Computed values

Crystal; System; Theory; Remark; Result
(101) surface of α-cristobalite SiO2 with 4.9 Q³ silanols per nm²; reaction O-H* + GeF4 → O-GeF3* + HF (first ligand exchange), 1.63 nm² surface cell; HSE06-D3(BJ)//r2SCAN+rVV10 with a CCSD(T) cluster correction; "r2SCAN+rVV10 missed its lab check on barriers; the saddle covers only part of the step"; "activation barrier (from the adsorbed state) 0.57 eV; transition-state energy (relative to the separated reactants) 0.10 eV; overall barrier (largest rise from any state to a later one, desorption included) 0.57 eV"
gaseous Si(CH2Ph)F3; name: (benzyl)trifluorosilane; binary-encounter-Bethe (BEB) theory on G0W0 levels//ωB97X-D3(BJ); not checked against measurements; "total electron-impact ionization cross section at 70 eV 21.3 Å²; total electron-impact ionization cross section at 100 eV 21.2 Å²; total electron-impact ionization cross section at 200 eV 17.6 Å²; total electron-impact ionization cross section at 500 eV 10.7 Å²; total electron-impact ionization cross section at 1000 eV 6.57 Å²"